crystal  case  method  remark  result
the aqueous cleavage of the In-O bond of In(OH)F(H2O)-OIn(OH)2(H2O) (a cluster model of In2O3) by H2O2 (keeping its O-O bond)  3 further explicit waters, etchant at 1 mol/L, an alternative to the lowest path found, a path on which the metal first binds the new group  PBE0-D3(BJ)/SMD//B3LYP-D4  this method missed its lab check; the metal has fewer neighbors than in many solids, so may react far more easily than its film; the metal may hold too few waters; ωB97M-V's barriers on metals are below measured ones; forms with a further bridge, which can be much lower, were left out  Gibbs energy of activation at 25 °C taken as the largest increase from the reactants or any preceding minimum 44.3 kJ mol⁻¹
wet-etch step in which aqueous HF2⁻ and NH4⁺ together break the Si-O bond of the SiO2 model Si(OH)F2-OSi(OH)3  3 additional explicit water molecules, 1 M preassociated etchant, associative pathway  r2SCAN-D4/SMD//B3LYP-D4  this method missed its lab check  Gibbs energy of activation at 25 °C taken as the largest increase from the reactants or any preceding minimum 32.7 kJ mol⁻¹; log10(k_Eyring/s⁻¹) per bond at 25 °C with 1 mol/L pre-associated etchant 7.1